[PBEsol] LuNaS2 in R-3m, No. 166, uniaxial strain ∥ [1-100]: +3%: energy difference ΔE with respect to the unstrained lattice = 5.810 meV/atom, uniaxial stress (tension positive) = 3.007 GPa
[Stillinger-Weber (force field)] CdHgSeTe in P3m1, No. 156, (0001)-plane biaxial strain: -3%: energy difference ΔE with respect to the unstrained lattice = 14.99 meV/atom, average in-plane stress (tensile positive) = -2.590 GPa
[PET-OMAD-S (machine-learned potential)] AsGa3Sb2 in Imm2, No. 44, uniaxial strain ∥ [100]: -0.8%: energy difference ΔE with respect to the unstrained lattice = 0.394 meV/atom, uniaxial stress (tension positive) = -0.610 GPa
[r2SCAN] Pb4C3Ge in P-4m2, -1% biaxial strain in the (001) plane (remark: doubtful): energy difference ΔE with respect to the unstrained lattice = 1.515 meV/atom
[PBE+D3] ordered In0.5Ga0.5N in P3m1, No. 156, -3% strain along the [11-20] axis, no transverse cell relaxation: energy difference ΔE with respect to the unstrained lattice = 9.232 meV/atom, uniaxial stress (tension positive) = -7.111 GPa
[PET-MAD-S 1.6 (machine-learned potential)] rock-salt TiN in Fm-3m, +0.8% uniaxial strain along [001]: energy difference ΔE with respect to the unstrained lattice = 0.857 meV/atom, uniaxial stress (tension positive) = 3.738 GPa
[PBE+D3(BJ)] ordered Sb2S1.5Te1.5 in C2/m, No. 12, uniaxial strain ∥ [001]: -1.2%: energy difference ΔE with respect to the unstrained lattice = 0.674 meV/atom, uniaxial stress (tension positive) = -0.626 GPa
[MACE-MPA-0+D3(BJ) (machine-learned potential)] GaIn2O6Sc in R3, No. 146, -2.4% strain along the [11-20] axis, no transverse cell relaxation: energy difference ΔE with respect to the unstrained lattice = 6.270 meV/atom, uniaxial stress (tension positive) = -7.180 GPa
[revPBE] half-Heusler BiNiY, (001)-plane biaxial strain: +1.5%: energy difference ΔE with respect to the unstrained lattice = 5.670 meV/atom, average in-plane stress (tensile positive) = 2.545 GPa
[MACE-MPA-0 (machine-learned potential)] Fe7Co in P2/m, +1.6% biaxial strain in the (100) plane, other dimensions held: energy difference ΔE with respect to the unstrained lattice = 9.345 meV/atom, average in-plane stress (tensile positive) = 7.657 GPa
[LDA] ordered Sn0.1Si0.4Ge0.5 in I-4m2, No. 119, uniaxial strain ∥ [110]: -0.5%: energy difference ΔE with respect to the unstrained lattice = 0.183 meV/atom, uniaxial stress (tension positive) = -0.536 GPa
[LAK] MoSe2, sheet, biaxially strained in plane by -1%: energy difference ΔE with respect to the unstrained lattice = 3.051 meV/atom, mean in-plane 2D stress (positive = tensile) = -1.422 N/m
[PBEsol] scheelite GeO4Zr, (110) biaxial strain, ε∥ = +2.4%, ε⊥ = 0: energy difference ΔE with respect to the unstrained lattice = 16.89 meV/atom, average in-plane stress (tensile positive) = 10.38 GPa
[PET-MAD-S 1.6 (machine-learned potential)] cubic Laves phase Al2Lu in Fd-3m, No. 227, (001)-plane biaxial strain: +0.75%: energy difference ΔE with respect to the unstrained lattice = 1.199 meV/atom, average in-plane stress (tensile positive) = 1.380 GPa
[EAM (force field)] auricupride (AuCu3), under +2.25% shear between [110] and [001]: energy difference ΔE with respect to the unstrained lattice = 1.605 meV/atom, shear stress component = 1.758 GPa
[PBE] CdZn3S2Se2 in P3m1, +2.4% uniaxial strain along [1-100]: energy difference ΔE with respect to the unstrained lattice = 2.575 meV/atom, uniaxial stress (tension positive) = 1.579 GPa